Task: estimate the r2SCAN result for tetragonal WMo5 (P4/mmm) (-2.4% strain along [001], no Poisson relaxation).
Answer: density of states within about 0.2 eV of the Fermi level 0.491 states/eV per atom

Q: What does SCAN give for trigonal Ge2SbAuTe5 (P3m1)?
A: The density of states within about 0.2 eV of the Fermi level is 0.612 states/eV per atom.

Q: What does PW91 give for orthorhombic TiWAl4 (Amm2)?
A: The density of states within about 0.2 eV of the Fermi level is 0.445 states/eV per atom.

Q: What does PBEsol give for a nanosheet of TaWMoS6?
A: The density of states within about 0.2 eV of the Fermi level is 0.339 states/eV per atom.

Task: estimate the r2SCAN result for hexagonal MgSnSeTe (P-6m2) (at 0.5 GPa).
Answer: density of states within about 0.2 eV of the Fermi level 0.519 states/eV per atom

Task: estimate the PBE result for PdAuSn8 (C222).
Answer: density of states within about 0.2 eV of the Fermi level 0.418 states/eV per atom

Task: estimate the r2SCAN result for permingeatite (Cu3SbSe4).
Answer: density of states within about 0.2 eV of the Fermi level 0.252 states/eV per atom

Q: What does r2SCAN give for tetragonal NbAg2 (I4/mmm) (at 9 GPa)?
A: The density of states within about 0.2 eV of the Fermi level is 0.631 states/eV per atom and the mean Fermi velocity is 5.737 10⁵ m/s.

Q: What does PBEsol give for trigonal Ag3In (P-3m1) (-2.4% (0001) biaxial strain) (remark: doubtful)?
A: The density of states within about 0.2 eV of the Fermi level is 0.244 states/eV per atom and the mean Fermi velocity is 12.40 10⁵ m/s.

Q: What does PBEsol give for hexagonal Sc2TaBiN4 (P-6m2)?
A: The density of states within about 0.2 eV of the Fermi level is 0.261 states/eV per atom.

Task: estimate the LDA result for monoclinic BaSb2 (P21/m).
Answer: density of states within about 0.2 eV of the Fermi level 0.226 states/eV per atom

Q: What does PW91 give for rhombohedral Pb5C4Ge (R3m) (at 1.5 GPa)?
A: The density of states within about 0.2 eV of the Fermi level is 0.191 states/eV per atom.